According to r2SCAN, cubic Mg4Co7As6 (Im-3m, No. 229) has an elastic constant C11 of 244 GPa, an elastic constant C12 of 67.5 GPa and an elastic constant C44 of 82.4 GPa.

At the r2SCAN level, monoclinic Sr2DyRuO6 (P21/c, No. 14) shows an elastic constant C11 of 235 GPa, an elastic constant C12 of 132 GPa, an elastic constant C13 of 94.0 GPa, an elastic constant C22 of 237 GPa, an elastic constant C23 of 80.4 GPa and an elastic constant C33 of 285 GPa.

At the r2SCAN+U level, FeO (C2/c) shows an elastic constant C44 of 61.4 GPa, an elastic constant C55 of 70.5 GPa, an elastic constant C66 of 53.2 GPa, an elastic constant C15 of 3.7 GPa, an elastic constant C25 of 19.4 GPa and an elastic constant C35 of 29.7 GPa.

According to r2SCAN+rVV10, triclinic C28H18N4O8Zn2 (P-1, No. 2) has an elastic constant C45 of 0.1 GPa, an elastic constant C46 of 3.9 GPa and an elastic constant C56 of 6.6 GPa.